BEEF-vdW run on V₂CAsP in P2/m (remark: doubtful: the cell and its end members may not have kept one structure) finished: energy of mixing from V2CAs2 and V2CP2 in the R-3m structure = 47.99 meV/atom